| Formula | Space group | Theory | m_e* at 14° from [111] [m0] | m_e* at 28° from [10−1] [m0] |
|---|---|---|---|---|
| V4O5F7 | P1 | r2SCAN+U | 0.98 | 1.3 |